DFT results

CdZnGeO4 in Cm, neutral Cd vacancy (5-fold site), 28-atom cell / r2SCAN meta-GGA / mean outward shift of the defect site's first shell of neighbours 0.148 Å / largest shift of a host atom 0.531 Å
Ba1 Cu4 Fe1 La4 O13 in P4/m, no. 83, neutral Cu-on-La antisite defect (Cu_La), 46-atom supercell / r2SCAN meta-GGA (remark: doubtful) / mean outward shift of the defect site's first shell of neighbours -0.034 Å / largest shift of a host atom 0.464 Å
Ca2Rh3Al in R-3m, neutral Al-on-Ca antisite, 24-atom cell / r2SCAN meta-GGA / mean outward shift of the defect site's first shell of neighbours -0.085 Å / largest shift of a host atom 0.143 Å
La1 Se1 Sr1 Te1 in R3m, no. 160, neutral Se-site vacancy (V_Se), 28-atom supercell / r2SCAN meta-GGA / mean outward shift of the defect site's first shell of neighbours 0.014 Å / largest shift of a host atom 0.034 Å
In3 Sn3 Y10 in P-62m, no. 189, neutral In-site vacancy (V_In), 32-atom supercell / r2SCAN meta-GGA / mean outward shift of the defect site's first shell of neighbours 0.030 Å / largest shift of a host atom 0.140 Å
Ag3 Ba5 in Fmmm, no. 69, neutral Ag-site vacancy (V_Ag) (site 1 of 3), 32-atom supercell / r2SCAN meta-GGA / mean outward shift of the defect site's first shell of neighbours 0.078 Å / largest shift of a host atom 0.140 Å
C1 Fe2 Mn1 Sc1 in P4/mmm, no. 123, neutral Sc-on-Fe antisite defect (Sc_Fe), 40-atom supercell / DFT (PBEsol) / mean outward shift of the defect site's first shell of neighbours 0.139 Å / largest shift of a host atom 0.139 Å
Ag2 Sn1 in P-62m, no. 189, neutral Ag-site vacancy (V_Ag) (13-fold site), 27-atom supercell / r2SCAN meta-GGA / mean outward shift of the defect site's first shell of neighbours 0.011 Å / largest shift of a host atom 0.247 Å
Au1 Ge2 Zr1 in P4/mmm, no. 123, neutral Ge-on-Au antisite defect (Ge_Au), 32-atom supercell / r2SCAN meta-GGA / mean outward shift of the defect site's first shell of neighbours -0.006 Å / largest shift of a host atom 0.229 Å
Ca1 In2 Ni2 in I4/mmm, no. 139, neutral Ca-on-In antisite defect (Ca_In), 25-atom supercell / r2SCAN meta-GGA / mean outward shift of the defect site's first shell of neighbours 0.113 Å / largest shift of a host atom 0.125 Å
Ti2VO5 in C2/c, neutral O vacancy (next to 3 Ti and 1 V), 32-atom cell / r2SCAN meta-GGA / mean outward shift of the defect site's first shell of neighbours 0.001 Å / largest shift of a host atom 0.124 Å
Al2 B1 In1 N4 in P-42m, no. 111, neutral Al-on-In antisite defect (Al_In), 32-atom supercell / HSE06 hybrid DFT / mean outward shift of the defect site's first shell of neighbours -0.192 Å / largest shift of a host atom 0.197 Å
C5 Ta4 Zr1 in I4/mmm, no. 139, neutral Ta-site vacancy (V_Ta) (site 1 of 2), 50-atom supercell / r2SCAN meta-GGA / mean outward shift of the defect site's first shell of neighbours 0.090 Å / largest shift of a host atom 0.197 Å
Ga3 Pd1 Pt4 Sr2 in P-4m2, no. 115, neutral Pt-site vacancy (V_Pt) (site 1 of 3), 30-atom supercell / r2SCAN meta-GGA / mean outward shift of the defect site's first shell of neighbours -0.139 Å / largest shift of a host atom 0.316 Å
As3 In4 P1 in R-3m, no. 166, neutral In-site vacancy (V_In) (next to 6 As), 32-atom supercell / r2SCAN meta-GGA / mean outward shift of the defect site's first shell of neighbours 0.015 Å / largest shift of a host atom 0.364 Å
Hf1 N2 Zr3 in P-3m1, no. 164, neutral N-site vacancy (V_N) (next to 2 Hf and 4 Zr), 36-atom supercell / r2SCAN meta-GGA / mean outward shift of the defect site's first shell of neighbours 0.059 Å / largest shift of a host atom 0.084 Å